DFT results

LiV₄O₅ (space group P1̄) by DFT-r2SCAN -> density 5.17 g/cm³, cohesive energy 5.82 eV/atom, states at Fermi level 0.229 per eV per atom
LuMoF₅ (space group P4/m) by r2SCAN+U -> largest atomic moment 2.15 μB, magnetisation 0.00 T, lead of parallel spins over the best other order -40 meV per magnetic atom
Na₂IrO₄ (space group P2/c) by DFT-r2SCAN -> calculated least direct gap 1.08 eV
CsRbSn₂Br₆ (space group Fm3̄m) by HSEsol -> volume 38.3 Å³/atom